Computed values

At the HSE06 on r²SCAN geometries level, a Zn atom (neighbours O at 1.96, 1.97, 1.99 and 2.02 Å; nearest metal In at 2.96 Å; 2.57 Å from the defect) at interstitial H (charge +1; as a hydroxyl; nearest metals Zn at 2.6 Å, Zn at 2.6 Å and In at 3.1 Å) in low-density non-crystalline InGaZnO4 (mass density 4.75 g/cm³) (remark: such values missed their lab check; a learned potential made the glass; the sign means little, as η is near 1) shows a ⁶⁷Zn quadrupole coupling C_Q (eQV_zz/h) of -9.7 MHz and an asymmetry parameter of the nuclear quadrupole interaction of 0.94.